Crystal & Symmetry & Method & Remark & Conduction-band effective mass [m_e] \\
\hline
CaSnO₂ & Pmmn & BEEF-vdW & doubtful & 0.50 \\